Calculated properties

DFT-PBEsol run on W (space group Im-3m), Os replacing W at a ⟨100⟩ dislocation of edge character, ⟨100⟩(011) slip system, dislocation line along ⟨011⟩, one defect every 8.9 Å along the dislocation finished: Os nearest-neighbour distance in bulk = 2.74 angstrom, Löwdin partial charge of Os in bulk material = 0.26 e